orthorhombic Sr2SiO4, (100) surface, top layer Sr, then O, 2 O, Si and Sr2O2, from the bulk band edges by DFT-r2SCAN -> ionization potential 5.59 eV
BaMgSi in Pnma, (100) surface, top layer Ba, then Mg, from the bulk band edges by DFT-HSE06 (remark: The ionisation energy lies outside the usual range, so it may be wrong) -> ionization potential 1.74 eV
C8H6Br2Cl2CuN4 in P21/c, (001) surface, ending in H (out of NH) over C, N (out of NH), H, C, C, Cl, NBr, C, CuH2, C, NBr, Cl, C, C, H, NH, C, C, NH and H, from the bulk band edges by DFT-HSE06 -> ionization potential 6.09 eV
Mg2SnSiP4 in I-4, (101) surface, ending in half a plane of P over Mg, P and Sn, from the bulk band edges by DFT-HSE06 -> ionization potential 5.31 eV
B-type Gd2O3, (100) surface, top layer GdO, then O, from the bulk band edges by DFT-r2SCAN -> ionization potential 4.45 eV
KVO3 in Pbcm, (100) surface, top layer O, then O, V and O, from the bulk band edges by DFT-r2SCAN -> ionization potential 8.88 eV
Mg2Sn2As3P in C2, (001) surface, ending in half a plane of As over Mg, from the bulk band edges by DFT-HSE06 -> ionization potential 4.97 eV
SrRuF6 in P-1, (01-1) surface, ending in F over F, F and SrRu, from the bulk band edges by DFT-r2SCAN -> ionization potential 6.91 eV